formula; space group; case; theory; remark; result
LaIr2Si2; #139; DFT-r2SCAN optimised crystal structure; r2SCAN meta-GGA; -; "ballistic conductance per unit area across the (001) plane 0.529 ×10¹⁵ S/m²; ballistic conductance per unit area across the (100) plane 0.314 ×10¹⁵ S/m²; ballistic conductance per unit area across the (110) plane 0.303 ×10¹⁵ S/m²; ballistic conductance per unit area across the (101) plane 0.359 ×10¹⁵ S/m²; ballistic conductance per unit area across the (111) plane 0.334 ×10¹⁵ S/m²"
amorphous multicomponent oxide with In, Ga and Zn cations in a mole ratio of 5:1:6; -; "O atom (neighbours Zn at 1.94 Å (which has 3 O), In at 2.09 Å (6 O), In at 2.16 Å (6 O); 3.1 Å from the defect) at an O vacancy (charge 0; the missing O was bonded to 1 In, 1 Ga and 1 Zn; nearest metals Zn at 1.5 Å, Ga at 1.7 Å, In at 2.7 Å, Zn at 3.2 Å and Zn at 3.4 Å), convolved with a 1 eV broadening function, energies calibrated on the observed peak of ZnO"; r²SCAN with a full core hole; "such values missed their lab check; a learned potential made the glass; it may ionize in a larger cell"; location of the 5th of 5 maxima in the O K-edge absorption cross-section 544.4 eV
gas-phase ion-pair formation e⁻ + Ru(dmbd)(CO)2 → Ru(CO)2⁻ + dmbd⁺ + e⁻; -; dmbd: 2,3-dimethylbutadiene; PBE0-D3(BJ)//ωB97X-D3(BJ); not checked against measurements; minimum energy thermochemically required for the reaction at 0 K 9.68 eV
SF4 on an otherwise clean Ir(111) surface; -; 0.98 intact molecules per nm²; r²SCAN+rVV10; "this method missed its lab check; at best metastable, as a reacted form is lower in r2SCAN+rVV10"; adsorbate binding energy Eb (more negative = stronger binding) -0.93 eV
MoO2Br(a) → MoO2(a) + Br(a) on the Si-terminated (110) face of Mo3Si; -; -; r²SCAN+rVV10//rev-vdW-DF2; this method puts whole depositions too far uphill; ΔE of reaction with adsorbates at infinite separation -0.05 eV
dissociative electron attachment to gas-phase Ru(CO)4(PF3) producing Ru(CO)4⁻ and PF3; -; -; B2GP-PLYP-D3(BJ)//ωB97X-D3(BJ); not checked against measurements; minimum energy thermochemically required for the reaction at 0 K -0.38 eV
gas-phase dissociation BH2(NHtBu) → BH2 + NHtBu; -; -; r²SCAN-D4//ωB97X-D3(BJ); not checked against measurements; bond dissociation energy D_0 5.54 eV
bulk crystalline YF3; Pnma; etch reaction YF3(s) + 3 HCl(g) → YCl3(g) + 3 HF(g); RPBE//r²SCAN+rVV10; only r2SCAN+rVV10 has a lab check's verdict; net reaction energy per atom removed 2.89 eV
polar Pca2₁ HfO2 containing Zn on 9.38% of cation sites together with compensating O-site vacancies on 4.69% of O sites; -; fully relaxed, single Hf29Zn3O61 SQS; r²SCAN+rVV10; -; "direction-averaged clamped-strain static permittivity 21.9; static dielectric constant along the long a axis at fixed strain 19.1; static dielectric constant along b at fixed strain 22.8; static dielectric constant parallel to the polarization axis c at constant strain 23.7"
As in place of one Si atom 2.6 Å below the Si/Ti-terminated Ti5Si3(0001) surface; -; -; RPBE on rescaled rev-vdW-DF2 geometries; the same calculation in rev-vdW-DF2 missed its lab check on pure metals; "energy change on replacing one silicon atom with arsenic drawn from gaseous AsH3 less 3/2 H2, the removed atom going to solid silicon -0.66 eV; seg. energy (ref. like site at depth 5.1 Å, negative favors this site) 0.02 eV"
step from cyclo[CCCH2CH2CCHCHCH2]* and O* (initial state) to cyclo[CCCH2CHCCHCHCH2]* and OH* (final state) on the Rh(211) facet; -; -; rev-vdW-DF2; not checked against measurements; ΔE of reaction with adsorbates at infinite separation -0.25 eV
amorphous InGaZnO4; -; "Zn atom (bonded to 4 O; 3.85 Å from the defect) at an O vacancy holding one H (charge -1; as H on metal; the missing O was bonded to 2 In and 2 Zn; nearest metals In at 2.0 Å, Zn at 2.0 Å, In at 2.5 Å, Zn at 2.8 Å and Ga at 3.6 Å)"; HSE06 on r²SCAN geometries; "such values missed their lab check; a learned potential made the glass; it may ionize in a larger cell; metals trap two of the electrons, and in HSE06 such forms are almost never as stable as charge +1"; ⁶⁷Zn NMR quadrupolar coupling parameter C_Q 30.3 MHz
zinc-blende ZnS; -; hydrogen interstitial defect (H_i), at the global minimum of its migration energy profile; r2SCAN meta-GGA; not checked against measurements; "lowest principal value of the elastic dipole tensor for q = +1, EF = E_VBM (positive = expansive) 5.9 eV; elastic dipole tensor, middle principal component, q = +1, EF at VBM, positive if the defect expands the lattice 5.9 eV; maximum principal elastic dipole, charge +1, EF − E_VBM = 0 (positive for expansion) 8.6 eV"
transition state of the gas-phase silylation Ni(acac)2 + Si2H6 → Ni(SiH3)(acac) + SiH3OC(CH3)(CHC(CH3)(O)); -; "triplet path; acac: acetylacetonate"; ωB97X-D3(BJ); -; "breaking Ni–O bond length 2.03 Å; Ni-O Mayer bond order (breaking bond) 0.64; length of the breaking Si–Si bond 2.74 Å; Mayer bond order (MBO) of the Si–Si bond being broken 0.47; length of the forming Ni–Si bond 2.44 Å; MBO of the forming Ni–Si bond 0.62"
bare (110) face of RuAl; -; "surface Ru atom (bonded to 6 Al and 4 Ru, and to F of the adsorbate; level with the adsorbate-free surface's top heavy atom; one of 2 alike) beside reacted F2 (split into 2 × F (on Al and Ru)), at a coverage of 1.00/nm²"; RPBE ΔSCF on r²SCAN+rVV10 geometries; "its lab check passed, but had no case like this; other products may be lower"; ΔBE(Ru 3d5/2) vs. the substrate peak -0.14 eV
fourth transition state in the aqueous cleavage of the Si-Ge bond of Si(OSiH3)3-GeH3 (a cluster model of SiGe under its native oxide) by F⁻; -; "3 further explicit waters, etchant at 1 mol/L, associative path; at this point: H transfer"; B3LYP-D4/C-PCM; -; "Si–Ge_LG distance (LG: leaving group) 4.137 Å; abs(ν_imag) 1120 cm-1"
amorphous Ga2O3; -; reaction Ga-O + H2O → Ga-OH + H-O of one molecule with one Ga-O bond, at one 1.84 Å bond picked as typical, with the attacked Ga bonded to 5 O, and the leaving O to 3 Ga at angles of 99° and 129° to the bond; r²SCAN on r²SCAN+rVV10 geometries; "not checked against measurements; a learned potential made the glass; other bonds change too; the search is unsure in glasses with a metal"; pre-reactive complex energy relative to the separated reactants (free molecule and empty glass) -0.58 eV
unsupported (100) nanosheet comprising 8 cationic layers of c-ZrO2 (Fm-3m); -; bare surfaces, constrained to its original symmetry; one-shot HSE06 on r²SCAN+rVV10 orbitals and geometries; "not checked against measurements; keeps its phase only while its symmetry is held"; "E_surf (mean of both faces) 2.3 J m⁻²; ΔE_tot w.r.t. the bulk P21/c phase 634.5 meV per cation"
the gas-phase dissociative ionization e⁻ + BMe(OiPr) → B(OiPr) + CH3⁺ + 2 e⁻; -; -; PBE0-D3(BJ)//ωB97X-D3(BJ); not checked against measurements; minimum energy thermochemically required for the reaction at 0 K 12.60 eV
h-BN-like layered hexagonal GaN (layers held flat); -; 0% biaxial strain relative to the wurtzite phase's (0001) plane; HSE06 on r²SCAN+rVV10 geometries; not checked against measurements; film energy relative to the wurtzite-type film 584.1 meV per formula unit
polar Pca2₁ ZrO2 containing Al on 6.25% of cation sites together with compensating O-site vacancies on 1.56% of O sites; -; epitaxially strained to the (001) plane of the polar phase at -3% biaxial strain, in its own lowest-energy orientation, single Zr30Al2O63 SQS; r²SCAN+rVV10; not checked against measurements; "minimum pseudocubic lattice parameter 4.892 Å; bpc (apc ≤ bpc ≤ cpc) 5.099 Å; long-axis lattice parameter of the pseudocubic cell 5.313 Å"
amorphous multicomponent oxide with In, Ga and Zn cations in a mole ratio of 10:1:1; -; "O atom (neighbours Ga at 1.85 Å (which has 4 O), In at 2.04 Å (5 O), In at 2.22 Å (5 O); 2.87 Å from the defect) at an O vacancy (charge +2; the missing O was bonded to 3 In; nearest metals In at 2.3 Å, In at 2.5 Å, In at 3.0 Å, In at 3.2 Å and In at 3.5 Å)"; HSE06 ΔSCF on r²SCAN geometries; "not checked against measurements; a learned potential made the glass; without the cell's charged background, about 0.2 eV higher per unit of positive charge"; O 1s core-level binding energy shift relative to the O average in the defect-free film 0.67 eV
La:HfO2 (polar Pca2_1, 12.5% cation substitution, dopants clustered on adjacent sites, compensating vacancies on 3.12% of O sites); -; supercell of Hf28La4O62, σij = 0 for all components; HSE06 hybrid DFT; the polar phase is strongly distorted; "direction-averaged clamped-strain static permittivity 26.7; static dielectric constant along the long a axis at fixed strain 21.4; static dielectric constant along b at fixed strain 29.0; static dielectric constant parallel to the polarization axis c at constant strain 29.7"
gas-phase dissociative ionization e⁻ + GeF4(SMe2) → GeF3(SMe2)⁺ + F + 2 e⁻; -; -; B2GP-PLYP-D3(BJ)//ωB97X-D3(BJ); not checked against measurements; minimum energy thermochemically required for the reaction at 0 K 11.76 eV
clean Si(001)-2x1 with its in-plane lattice constant changed by −1.5%; -; neutral In atom on Si's site, slab model with a 2.29 nm² lateral cell; HSE06-D3(BJ)//r²SCAN+rVV10; "r2SCAN+rVV10 missed its lab check; includes a rearrangement of the surface; its electronic state is in doubt; may include the trapping of the dopant's carrier"; energy of the atom in the fourth layer under a dimer row relative to the ninth layer -0.54 eV
HfZrO4; #7; fluorine–hydrogen defect pair (F_O–H_i), alloy with ordered site occupancies, energetically preferred defect structure taken separately for each charge; HSE06 hybrid DFT; "the pair may not be bound; it may have changed its form; not checked against measurements"; Fermi level above EV at which the stable charge state changes between +2 and 0, with -2% biaxial strain in the (001) plane 3.739 eV
Sn at the coincidence interface of Al(111) with Al2-terminated α-Al2O3(0001); -; substituting at the Al site of greatest compression, areal density one solute per 0.83 nm², 3:1 cell matching, rotation angle 30°, Al2O3 in-plane strains of 2.8% and 2.8%; r2SCAN meta-GGA; "not checked against measurements; an idealized interface, with no sites tried inside the Al2O3; the interface's composition is only metastable"; impurity segregation energy with respect to the substitutional position in bulk Al (negative = attractive) 0.02 eV
gaseous IrCl2(NH2); -; name: amidodichloroiridium; ωB97M-V//ωB97X-D3(BJ); -; electronic energy difference (triplet minus singlet) 0.30 eV
gas-phase reaction Zr(SiMe3)(OMe)3 → Zr(OMe)3 + SiMe3; -; -; a collision-limit estimate on r²SCAN-D4//PBE0-D3(BJ); not checked against measurements; "upper-limit estimate of log10(k∞ / s⁻¹) at T = 200 °C -5.7; upper-limit estimate of log10(k∞ / s⁻¹) at T = 300 °C -1.3; upper-limit estimate of log10(k∞ / s⁻¹) at T = 400 °C 1.7"
gaseous MoCl3(NMe2)⁻; -; anion of: trichloro(dimethylamido)molybdenum; ωB97M-V//ωB97X-D3(BJ); -; spin multiplicity of the ground state 4
clean Ge(001)-2x1; -; "reaction C2H4(g) → C2H4* (addition to dangling bonds; one C atom bonds to each site) at neighbouring atoms of two dimers in one row (bare Ge and bare Ge), slab model with a 2.56 nm² lateral cell"; r²SCAN+rVV10; this method missed its lab check on barriers; "Ea (relative to the adsorbed state) 0.36 eV; transition state energy with respect to the isolated reactants -0.38 eV; reverse barrier 0.82 eV"
single Cu adatom at an A-type step on Cu(111) with Sn in every other edge site; -; -; transition-state theory on r²SCAN+rVV10; "this method missed its lab check on barriers; the adatom is metastable, as it's lower once it enters or rearranges the surface; the added element's arrangement is assumed; only a scale, as the barrier is under 3 kT"; "terrace hopping rate per path at 25 °C 1.2e+11 s⁻¹; terrace hopping rate per path at 100 °C 2.2e+11 s⁻¹; terrace hopping rate per path at 250 °C 4.1e+11 s⁻¹; terrace hopping rate per path at 400 °C 5.8e+11 s⁻¹"